1. phosphosilicate glass (PSG) with P:Si = 1:8 (Si32P4O74 model), one CO2 molecule, in the ring of 12 Si and 12 O forming one cell's limiting constriction, whose centre lies 2.03 Å from the nearest atom of the undistorted network, shortest contact 2.42 Å for C···O: transition-state theory on r2SCAN+rVV10 (remark: not checked against measurements; the glass is a bond-switching model; may hold only below about 10^4 Pa; uncertain by an order of magnitude or more; a real film may be far more permeable) common logarithm of that cell's permeation coefficient in mol/(m s Pa) for a dilute gas at 25 °C -25.2
2. SiOCN (amorphous, 11 at% H, model formula Si40O40N18C10H14), one Xe atom: transition-state theory on rev-vdW-DF2 on r2SCAN+rVV10 geometries (remark: not checked against measurements; the glass is a bond-switching model; uncertain by an order of magnitude or more; a real film may be far more permeable) log₁₀[P/(mol m⁻¹ s⁻¹ Pa⁻¹)] for the dilute gas at 200 °C, 5-cell median -41.4, log₁₀[P/(mol m⁻¹ s⁻¹ Pa⁻¹)] for the dilute gas at 400 °C, 5-cell median -33.4
3. amorphous hydrogenated silicon with 10 at.% hydrogen content (simulated as H12Si108), one NH3 molecule, closest guest–host pair N···Si at 1.89 Å, in one cell's bottleneck centred 1.01 Å from the nearest atom of the glass without the guest: transition-state theory on r2SCAN+rVV10 (remark: not checked against measurements; a learned potential made the glass; bonds of the glass change; for the intact gas, which may also react with the glass; the gas only turns or shifts at the saddle; the barrier is only a lower bound for its path; a lower path may be missing; the top is approximate, as no saddle converged; uncertain by an order of magnitude or more; a real film may be far more permeable) common logarithm of that cell's permeation coefficient in mol/(m s Pa) for a dilute gas at 200 °C -60.8, common logarithm of that cell's permeation coefficient in mol/(m s Pa) for a dilute gas at 400 °C -47.4
4. OSG network (SiCOH) of composition Si30C10O55H30 with a third as many CH3 groups as silicon atoms, one N2 molecule, closest guest–host pair N···H at 2.46 Å, in one cell's bottleneck centred 1.83 Å from the nearest atom of the glass without the guest: transition-state theory on r2SCAN+rVV10 (remark: not checked against measurements; the glass is a bond-switching model; uncertain by an order of magnitude or more; a real film may be far more permeable) common logarithm of that cell's permeation coefficient in mol/(m s Pa) for a dilute gas at 25 °C -21.7, common logarithm of that cell's permeation coefficient in mol/(m s Pa) for a dilute gas at 200 °C -19.1, common logarithm of that cell's permeation coefficient in mol/(m s Pa) for a dilute gas at 400 °C -17.7